GaPt₂CaSi (space group #129), (1 0 0) face, 8.3 Å thick
functional: rev-vdW-DF2
electronic density of states near the Fermi level (within about 0.2 eV): 0.512 states/eV per atom

Ti₂NbC₃ (space group #164), (10-10) face, 5.3 Å thick
functional: HSE12
electronic density of states near the Fermi level (within about 0.2 eV): 0.157 states/eV per atom

MoW₂Ta₃ (space group #65), (0 1 0) face, 20.3 Å thick
functional: HSE
electronic density of states near the Fermi level (within about 0.2 eV): 0.656 states/eV per atom

Sn₃Ir₂ (space group #15)
functional: LDA
electronic density of states near the Fermi level (within about 0.2 eV): 0.386 states/eV per atom

Ru₃V (space group #194)
functional: LDA
electronic density of states near the Fermi level (within about 0.2 eV): 1.364 states/eV per atom

Rh₃Pu (space group #221), (1 1 1) face, 4.5 Å thick
functional: SOGGA
electronic density of states near the Fermi level (within about 0.2 eV): 4.161 states/eV per atom

Al₃Ti₂ (space group #83), (1 1 0) face, 8.9 Å thick
functional: GGA-PBEsol
electronic density of states near the Fermi level (within about 0.2 eV): 1.004 states/eV per atom

CrScAs₂ (space group #166), (11-20) face, 5.6 Å thick
functional: GGA-PBEsol
electronic density of states near the Fermi level (within about 0.2 eV): 0.775 states/eV per atom
spin polarisation in the vicinity of the Fermi level: 56.57 %
maximum spin magnetic moment on a single atom: 2.833 μ_B

Sn₂HfMg (space group #166), (10-10) face, 4.8 Å thick
functional: GGA-PBEsol
remark: doubtful
electronic density of states near the Fermi level (within about 0.2 eV): 0.534 states/eV per atom

Co₄Ir₃ (space group #166)
functional: LDA
electronic density of states near the Fermi level (within about 0.2 eV): 1.323 states/eV per atom
spin polarisation in the vicinity of the Fermi level: -20.48 %
maximum spin magnetic moment on a single atom: 1.586 μ_B

AuY₂ (space group #62), (0 0 1) face, 13.3 Å thick
functional: LDA
electronic density of states near the Fermi level (within about 0.2 eV): 1.107 states/eV per atom

In₂Mg (space group #15), (0 0 1) face, 13.7 Å thick
functional: vdW-DF3-opt2
electronic density of states near the Fermi level (within about 0.2 eV): 0.416 states/eV per atom

Al₄Ti₂Hf (space group #139), (1 0 1) face, 12.4 Å thick
functional: HISS
electronic density of states near the Fermi level (within about 0.2 eV): 0.492 states/eV per atom

CoAsS (cobalt arsenic sulfide) (space group #31), (0 1 0) face, 13.6 Å thick
functional: r²SCAN
electronic density of states near the Fermi level (within about 0.2 eV): 0.174 states/eV per atom

BiPr₂O₂ (space group #139), (1 0 1) face, 11.3 Å thick
functional: GGA-PBEsol
electronic density of states near the Fermi level (within about 0.2 eV): 2.619 states/eV per atom
maximum spin magnetic moment on a single atom: 1.859 μ_B

SnCo₃Ta₂ (space group #194), (10-10) face, 12.9 Å thick
functional: r²SCAN
electronic density of states near the Fermi level (within about 0.2 eV): 1.161 states/eV per atom

GaCu₂Ti₃ (space group #123)
functional: mBEEF
electronic density of states near the Fermi level (within about 0.2 eV): 0.983 states/eV per atom

Sn₄SbP₂ (space group #166), (10-11) face, 10.5 Å thick
functional: r²SCAN
electronic density of states near the Fermi level (within about 0.2 eV): 0.365 states/eV per atom

CuY₂Mg₂ (space group #72), (0 1 0) face, 13.5 Å thick
functional: HSE12
electronic density of states near the Fermi level (within about 0.2 eV): 0.635 states/eV per atom

ZnAg₄Sc₅ (space group #123)
functional: HSE
electronic density of states near the Fermi level (within about 0.2 eV): 0.557 states/eV per atom

HgPt, (110) slab, thickness ≈ 8 Å
functional: r²SCAN
electronic density of states near the Fermi level (within about 0.2 eV): 0.321 states/eV per atom

Pt4ZnAl3 (space group I4/mmm), (100) surface, 10.0 Å film
functional: r2SCAN+SOC
remark: doubtful
electronic density of states near the Fermi level (within about 0.2 eV): 0.352 states/eV per atom

TaZr₄C₄ (space group #87), (1 0 0) face, 10.9 Å thick
functional: r²SCAN
electronic density of states near the Fermi level (within about 0.2 eV): 0.451 states/eV per atom

AlAg₄Sc₅ (space group #123)
functional: GGA-PBEsol
electronic density of states near the Fermi level (within about 0.2 eV): 0.765 states/eV per atom
isotropic shear modulus μ (Hill approximation): 36.98 GPa
modulus of elasticity (Hill average): 97.55 GPa
elastic stiffness coefficient c11: 117.0 GPa
elastic stiffness coefficient c12: 75.51 GPa
elastic stiffness coefficient c13: 76.74 GPa